Simulation summary

Formula & Symmetry & System & observed & Functional & Remark & Result \\
\hline
hafnium zirconium sulfide HfZrS$_4$ & - & nanosheet, +2% in-plane uniaxial strain perpendicular to the shortest lattice vector & - & PBE0@PBE & - & conduction band minimum below the vacuum level 4.45 eV \\
cobalt nickel bismuth arsenide Co$_2$Ni$_2$BiAs$_3$ & Pmm2, No. 25 & at 20 GPa & - & rev-vdW-DF2 & - & density of electronic states g(E) within roughly 0.2 eV on either side of the Fermi level 0.562 states/eV per atom \\
Ni-Sn-Bi compound Ni$_4$SnBi$_{12}$ & Im$\bar{3}$, No. 204 & - & - & PBE & - & net magnetic moment μ 0.00 μ_B/atom \\
trigonal GST147 & - & biaxially strained by -2.4% in the (0001) plane & - & HSE03 & - & computed smallest direct gap 0.513 eV \\
ZB indium monophosphide & - & - & hole mass = 0.4 m_e (sphalerite) & LDA & - & m$_h$* (harmonic average over directions) 0.086 m_0 \\
Al4PAs3 & P-43m & - & - & GFN1-xTB (tight binding) & - & minimum optical phonon frequency ω$_{min}$ at the Γ point (imaginary modes negative) 65.52 1/cm \\
HfSi$_2$C$_3$ & P6$_3$mc, No. 186 & - & - & PBEsol & without LO-TO splitting & highest-frequency Γ mode without LO–TO splitting 869 1/cm \\
calcium strontium hafnium oxide CaSrHf$_2$O$_6$ & P4/mmm, No. 123 & - & - & r²SCAN & - & ρ$_{calc}$ 7.062 g/cm³ \\
wurtzite carborundum & - & - & SiC (α, wurtzite, P63mc): electron mass = 0.6 m_e & AM05 & - & m$_e$* 0.36 m_0 \\
RbAuSe & Cmcm & - & - & PBEsol & - & relative permittivity ε$_r$ (electronic contribution, averaged over directions) 4.872; static refractive index n(0) averaged over directions 2.207 \\
vanadium tantalum oxide VTaO$_4$ & P$\bar{4}$m2, No. 115 & - & - & MS2 & - & net magnetic moment μ 0.33 μ_B/atom \\
SnGeSi & Pmm2, No. 25 & under uniaxial strain of -0.75% in the [001] direction & - & PBEsol & - & mean atomic volume 25.3 A^3/atom \\
lutetium scandium aluminum oxide Lu$_2$ScAlO$_6$ & P4/mmm, No. 123 & - & - & PBE & - & ρ$_{calc}$ 7.478 g/cm³; mean nearest-neighbor separation 2.039 Å; lattice parameter along the a axis 3.882 Å; lattice parameter c 7.632 Å; mean Lu-site bond distance (CN = 12) 2.730 Å \\
aluminium nitride & F$\bar{4}$3m, No. 216 & biaxially strained by +1% in the (111) plane & - & MEAM (force field) & - & energy difference ΔE with respect to the unstrained lattice 2.400 meV per atom; average of the two in-plane principal stresses (tension taken as positive) 3.643 GPa \\
vanadium(IV) sulfide & - & nanosheet, -1.5% in-plane uniaxial strain perpendicular to the shortest lattice vector & - & PBEsol & doubtful & density of electronic states g(E) within roughly 0.2 eV on either side of the Fermi level 0.492 states/eV per atom \\
HfSSe & P3m1, No. 156 & under uniaxial strain of +3% in the [0001] direction & - & PBE+D3(BJ) & - & mean transverse strain ε$_{trans}$ -0.118 % \\